First-principles data

| Formula | Symmetry | System | Method | Remark | Interaction energy of the pair (negative for attraction) [eV] |
|---|---|---|---|---|---|
| Ti13Mo13Si2C24 | P1 | pair in the middle configuration | HSE06 | doubtful: it includes the strain energy of another functional's geometry | -0.525 |
| Ag4Bi2Sb2TeSe7 | P1 | pair in the middle configuration | PBEsol | doubtful: the reference from which the result counts may be unsound | 0.009 |
| In2Al5GeSb6 | P1 | pair in the middle configuration | PET-OMat-S+D3(BJ) (machine-learned potential) | doubtful: the cells may differ in a second way, such as a distortion that only some of them made, so their differences needn't come from the stated change | 0.296 |
| La6Cu3Zn10In2Ga9 | P2 | distant dopant pair | LDA | doubtful: it includes the strain energy of another functional's geometry | 0.222 |
| Sr4Pd6Cu2SnSb7 | P1 | close pair | PET-OMat-S (machine-learned potential) | doubtful: the cells may differ in a second way, such as a distortion that only some of them made, so their differences needn't come from the stated change | -0.070 |
| Ba4BO7 | P1 | near configuration | r²SCAN | - | 4.901 |
| Mg2Cd4Zn2PTe7 | R3m | pair in the middle configuration | r²SCAN+D4 | doubtful: the reference from which the result counts may be unsound | -0.206 |
| Ir4Rh2Co2Al7Ga | R-3m | distant dopant pair | r²SCAN | doubtful: the cell, or its vacuum, may be too small for this result | 0.007 |
| Nb3Mo9S6As2Se16 | P31m | close pair | HISS | doubtful: it includes the strain energy of another functional's geometry | -0.113 |
| BeAl6P2As5 | C2 | near configuration | PET-OMAD-S (machine-learned potential) | doubtful: the cell, or its vacuum, may be too small for this result | 0.280 |
| Cd3Hg2ZnSbSe5 | Cm | distant dopant pair | MACE-MPA-0 (machine-learned potential) | - | 0.017 |
| Zr3Ti5PN7 | C222 | pair in the middle configuration | PBEsol | doubtful | 0.774 |
| Zn11CdS2Se10 | P1 | near configuration | Stillinger-Weber (force field) | - | 0.031 |
| Ga3Al10Zn2P6As9 | P1 | near configuration | AM05 | doubtful: it includes the strain energy of another functional's geometry | 0.042 |
| Sr2Cu7AgAs4 | C2/m | near configuration | LDA | doubtful: it includes the strain energy of another functional's geometry | -0.004 |
| Mg5PbGe6O18 | C2/c | far pair | OFR2 | doubtful: it includes the strain energy of another functional's geometry | -0.307 |
| In6Al5GeP10Sb2 | Cm | distant dopant pair | r²SCAN | doubtful: the reference from which the result counts may be unsound | 0.179 |
| Hg3Zn12S3As2Se10 | Cm | pair in the middle configuration | PBEsol | doubtful: the reference from which the result counts may be unsound | 0.148 |
| TaMo7Ga4C4 | Aem2 | distant dopant pair | PET-OMAD-S (machine-learned potential) | - | 0.015 |
| Ta7Nb7V7C12P2 | P1 | near configuration | HSE06 | doubtful: it includes the strain energy of another functional's geometry | -1.331 |
| Ba3CaRu2O8Cl | C2/m | near configuration | HSE06 | doubtful: it includes the strain energy of another functional's geometry | -6.603 |
| BaAl4SeS6 | Pm | near configuration | SevenNet-0 (machine-learned potential) | - | 0.000 |
| Mo2Al2B7C | Fmm2 | distant dopant pair | HSE06 | doubtful: it includes the strain energy of another functional's geometry | -0.173 |
| Mg2Cd4Hg2AsTe7 | P1 | distant dopant pair | SCAN+rVV10 | doubtful: it includes the strain energy of another functional's geometry | -0.034 |
| Ga11GeSe6S6 | P31m | near configuration | MACE-MPA-0+D3(BJ) (machine-learned potential) | - | -0.263 |
| Al21Si2P10As9 | P1 | near configuration | TPSS | doubtful: it includes the strain energy of another functional's geometry | -0.556 |
| Zn8BS9 | R3m | distant dopant pair | LDA | doubtful: it includes the strain energy of another functional's geometry | -0.254 |
| Mg12CSe11 | P1 | near configuration | PBEsol | doubtful: the cells may be in different spin or electronic states, so their differences needn't come from the stated change | -0.500 |
| K8Au2TeCl5 | Cmmm | distant dopant pair | r²SCAN+rVV10 | doubtful: it includes the strain energy of another functional's geometry | -0.074 |
| Zr8Zn7Cu | Cmmm | pair in the middle configuration | HISS | doubtful: it includes the strain energy of another functional's geometry | 0.071 |
| In3Zn2Ga10P15 | P1 | distant dopant pair | GFN1-xTB (tight binding) | - | 0.035 |
| Sr9Al8SnSi18 | C2/m | near configuration | HSE06 | doubtful: it includes the strain energy of another functional's geometry | 0.102 |